Computed values

r²SCAN predicts that NaZn(CO3)(OH) in Pc has a bulk-to-shear modulus ratio of 2.78, a longitudinal speed of sound of 5.11 km s⁻¹, a vt of 2.52 km s⁻¹, a vm of 2.83 km s⁻¹, a ΘD of 385 K and a κ_min of 1.2 W/m·K.
r2SCAN+rVV10 predicts that RbICl6 in C2/c has a bulk-to-shear modulus ratio of 1.82, a longitudinal speed of sound of 2.90 km s⁻¹, a vt of 1.63 km s⁻¹, a vm of 1.82 km s⁻¹, a ΘD of 178 K and a κ_min of 0.37 W/m·K.